Computed values

We ran r²SCAN+U on BaCdO2 (P-4m2, tetragonal) and found that its formation energy per atom is -2.0 eV per atom.
We ran r²SCAN+rVV10 on HgCd2F6 (P-3m1) and found that its average volume per atom is 13 Å³ per atom.
When Ni3SbAs (Amm2, orthorhombic) is calculated with DFT (r2SCAN), the bulk modulus B0 is 140 GPa.
When the (01-13) surface of Ti3C (P-3m1) is calculated with DFT (PBEsol), the workfunction is 3.8 eV.
We ran r²SCAN+rVV10 on KY3O4F2 (P-3m1, trigonal) and found that its D_calc is 4.59 g/cm^3, its energy above the lowest-energy combination of other phases is 112 meV/atom and its atomisation energy per atom is 6.43 eV per atom.
We ran r²SCAN+rVV10 on the Y3Si4(0 0 1) surface (Cmcm, orthorhombic) (remark: perhaps lowered by a distortion) and found that its surface energy is 1.1 J/m2.
When Be2Ga2Al4O11 (C2/c, monoclinic) is calculated with TASK, the theoretical bandgap energy is 6.3 eV.
When Mg2TlSn2As5 (P1, triclinic) is calculated with DFT (r2SCAN), the formation energy per atom is -0.3 eV per atom.
When La2TeS2 (Pnma, orthorhombic) is calculated with HSE06+D3, the magnetic moment per atom is 0.0 μ_B/atom.
We ran DFT (r2SCAN) on Y5Pt3 (I4/mcm, tetragonal) and found that its formation energy per atom is -1.0 eV per atom.
When PaOI3 (Pnma) is calculated with r²SCAN+rVV10, the average volume per atom is 35 Å³ per atom.
We ran DFT (r2SCAN) on the SrTaO3(0 1 0) surface (Pnma, orthorhombic) and found that its surface energy is 1.2 J/m2.
When Cs2NaYH3F3 (P4/mmm, tetragonal) is calculated with DFT (r2SCAN), the average volume per atom is 19 Å³ per atom.
When Co3NiSi10 (P-3m1, trigonal) is calculated with DFT (r2SCAN), the magnetic moment per atom is 0.0 μ_B/atom.
When LaBiAl2O6 (Pmc2_1, orthorhombic) is calculated with hybrid DFT (HSE06), the theoretical direct gap Eg^dir is 5.12 eV and the D_calc is 7.56 g/cm^3.
When the Ac4AsP3(1 1 0) surface (Pm-3m, cubic) is calculated with r²SCAN+rVV10, the surface energy is 1.1 J/m2.
When the (116) surface of V7Ir (I4/mmm) is calculated with DFT (r2SCAN), the workfunction is 4.4 eV.
When Sr3Ge2As4 (P2/m, monoclinic) is calculated with DFT (r2SCAN), the D_calc is 4.78 g/cm^3, the atomisation energy per atom is 3.64 eV per atom and the DOS at EF is 0.059 per eV per atom.
When LiCaPr5C2Br10 (Cm) is calculated with DFT (r2SCAN), the bulk modulus B0 is 29 GPa.
We ran DFT (r2SCAN) on YNbC2 (Pnma) and found that its formation energy per atom is -0.5 eV per atom.
When Sr4Be2Sb2S3 (P-3m1, trigonal) is calculated with hybrid DFT (HSE06), the theoretical bandgap energy is 0.9 eV.
We ran DFT (r2SCAN) on a dilute O solute in YZrN2 (R-3m) and found that its enthalpy of solution of O substituting for N is -5.71 eV, its enthalpy of solution of O substituting for N at the solubility limit is 0.63 eV and its ΔV per O-for-N substitution is -0.2 Å³.
When LaBi2O4I (P4/mmm) is calculated with DFT (r2SCAN), the r2SCAN-calculated ε_inf is 6.14.
We ran the study of adsorption in HSE06+D4 (starting from r²SCAN+rVV10's structures) on the lanthanum(III) selenide(1 0 0) surface (Pnma, orthorhombic) (slab: large) and found that its HSE06-D4 adsorption energy of CO is -0.54 eV.